Calculated properties

Crystal	System	Theory	Remark	C_Q(⁷¹Ga) [MHz]	Quadrupolar asymmetry parameter η_Q
amorphous In-Ga-O with In:Ga = 1:2	Ga atom (bonded to 5 O; to 6 O without the defect; 2.33 Å from the defect) at an O vacancy holding two H (charge +2; as one H on metal and a hydroxyl; the missing O was bonded to 3 Ga; nearest metals Ga at 2.0 Å, Ga at 2.1 Å, Ga at 2.3 Å, Ga at 2.8 Å and Ga at 3.1 Å)	r2SCAN meta-GGA	such values missed their lab check; a learned potential made the glass	-16.6	0.84
amorphous In-Ga-O with In:Ga = 1:5	Ga atom (neighbours O at 1.85, 1.85 and 1.85 Å; H at 1.59 Å; nearest metal Ga at 2.96 Å; 1.59 Å from the defect) at interstitial H (charge -1; as H on metal; nearest metals Ga at 1.6 Å, In at 2.3 Å, Ga at 3.0 Å, In at 3.1 Å and Ga at 3.2 Å)	LAK on r2SCAN geometries	such values missed their lab check; a learned potential made the glass; usually not the lowest form at this charge	-7.1	0.77